Crystal; Symmetry; Case; Method; Remark; Result
NiSi2; Fm-3m; N migration by the interstitial mechanism, under 1 bar of N2, as if the solution stayed dilute and no compound formed; RPBE + harmonic transition-state theory on rescaled r2SCAN geometries and vibrations; not checked against measurements; "log₁₀[Φ/(atoms m⁻¹ s⁻¹)] at 100 °C -9.1; log₁₀[Φ/(atoms m⁻¹ s⁻¹)] at 400 °C 3.2; log₁₀[Φ/(atoms m⁻¹ s⁻¹)] at 800 °C 8.9"
amorphous In-Ga-Zn-O (In:Ga:Zn = 3:1:2); -; "O atom (bonded to 3 In and 1 Ga; 2.42 Å from the defect) at interstitial H (charge -1; as H on metal; nearest metals Ga at 1.7 Å, In at 1.9 Å, In at 2.3 Å, Zn at 3.2 Å and Ga at 3.5 Å)"; r²SCAN; "not checked against measurements; a learned potential made the glass; usually not the lowest form at this charge; without the cell's charged background, about 0.2 eV higher per unit of positive charge; with the core hole its sign may differ"; "initial-state contribution to the O 1s binding energy shift from the average over O atoms in the defect-free film -0.15 eV; defect-induced initial-state shift in the O 1s binding energy of the same atom -0.11 eV"
monoclinic HfO2; P21/c; W on Hf's site next to a vacancy of O, on the O site with 3 Hf neighbours at a mean 2.08 Å, net spin 2 μB at charge +2 and 1 μB at charge +1, in a metastable form at charge +2 and +1; HSE06 + one-dimensional multiphonon theory; "other routes probably dominate; such values missed their lab check badly, and real capture can be far faster"; "direct non-radiative multiphonon capture cross-section for electrons at 300 K, defect initially in charge state +2 1.7e-20 cm²; direct non-radiative multiphonon capture cross-section for electrons at 150 K, defect initially in charge state +2 2.8e-21 cm²; direct non-radiative multiphonon capture cross-section for electrons at 450 K, defect initially in charge state +2 9.2e-20 cm²; electron trapping coefficient at 300 K via direct multiphonon emission, trap charge state +2 prior to capture 1.6e-13 cm³/s; local Arrhenius activation energy of the electron-capture cross-section σn at about 300 K, trap charge +2 before capture 0.10 eV"
gaseous Al(PH3); -; name: (phosphine)aluminium; G0W0@ωB97X-D3(BJ)//ωB97X-D3(BJ); not checked against measurements; "binding energy of occupied level 1 counted down from the HOMO, degenerate levels counted once 5.6 eV; binding energy of occupied level 2 counted down from the HOMO, degenerate levels counted once 8.3 eV; binding energy of occupied level 3 counted down from the HOMO, degenerate levels counted once 8.9 eV; binding energy of occupied level 4 counted down from the HOMO, degenerate levels counted once 12.5 eV; binding energy of occupied level 5 counted down from the HOMO, degenerate levels counted once 12.8 eV; binding energy of occupied level 6 counted down from the HOMO, degenerate levels counted once 14.3 eV"